DFT results

2H-WSSe, atomically thin sheet, number of layers: 2 | DFT (r2SCAN) (remark: doubtful) | IP 5.9 eV
Ga5As4Sb (Imm2), (100) surface, 8.2 Å film | DFT-PBEsol | IP 4.9 eV
silica, (001) surface slab, about 9 Å thick, with sulfur in place of the outermost oxygen | DFT-PBEsol | IP 7.1 eV
Bi2Sb2S3Te3, sheet | hybrid DFT (HSE06) | IP 5.9 eV
BiSnSbTe4 (No. 160), atomically thin sheet, number of layers: 2 | DFT (LDA) | IP 4.9 eV
orthorhombic Ag2SO4 (Fddd), (010) surface, 5.7 Å film | DFT-PBEsol | IP 6.3 eV
CdTeMoO6 (P-421m), sheet, 2 layers | PBE+D3(BJ) | IP 8.0 eV
gallium aluminum oxide (GaAlO3) (No. 148), (0001) slab, 17.7 Å thick film | HSE06@PBE | IP 7.9 eV
tin monoxide, atomically thin sheet | hybrid DFT (HSE06) | IP 6.1 eV
(0 1 0)-oriented gold(III) oxide surface (No. 43), 12.8 Å thick film | DFT (r2SCAN) | IP 6.7 eV
SnSSe, sheet | DFT-PBEsol (remark: doubtful) | IP 6.3 eV
Ga3In3S3TeSe2, atomically thin sheet | DFT (LDA) (remark: doubtful) | IP 5.8 eV